Calculated properties

crystal, symmetry, observed, method, shear modulus μ [GPa], Young's modulus E [GPa], Poisson's ratio, mass density [g/cc], hydrostatic bulk modulus [GPa], A^U
beta-brass (ZnCu), "Pm-3m, #221", "shear modulus 36.9 GPa (298 K, Hill average of single-crystal elastic constants, ultrasonic), Poisson's ratio 0.356 (298 K, adiabatic, Hill average of single-crystal elastic constants, ultrasonic), density 8.32 g/cm³ (zhanghengite, calculated from X-ray cell), bulk modulus 116.2 GPa (298 K, adiabatic); ZnCu (bcc): Young's modulus 98.067 GPa (polycrystal)", r²SCAN, 40.8, 111, 0.36, 8.61, 136, 12